At the r2SCAN+rVV10 level, the reaction O-H* + Ni(acac)2 → O-Ni(acac)* + Hacac (first ligand exchange) on SiO2(101) surface (α-cristobalite) bearing 4.9 OH/nm² as single silanols (1.63 nm² simulation cell) (remark: its electronic state is in doubt) shows a d(H–O) at the TS (bond formed) of 1.58 angstrom, a d(Ni–O) at the TS (bond formed) of 2.13 angstrom, a transition-state interatomic distance of the O–H bond broken in the reaction of 1.00 angstrom, a transition-state interatomic distance of the Ni–O bond broken in the reaction, smaller of two values of 1.82 angstrom, a transition-state interatomic distance of the Ni–O bond broken in the reaction, larger of two values of 2.32 angstrom and a νi(TS), lower bound of 129 cm-1.